DFT results

r2SCAN+rVV10 gives Ti<sub>3</sub>AuSb<sub>5</sub> (Pmmn) (remark: the magnetic order is undecided) a net magnetization of 0.07 Bohr magnetons per atom. r2SCAN predicts that Zr<sub>2</sub>Ir<sub>2</sub>SbAs (P-4m2) has a net magnetization of 0.00 Bohr magnetons per atom. r2SCAN gives LaCr<sub>3</sub> (I4/mmm) a net magnetization of 0.00 Bohr magnetons per atom. r2SCAN+U gives TiRuO<sub>4</sub> (Cc) a net magnetization of 0.00 Bohr magnetons per atom.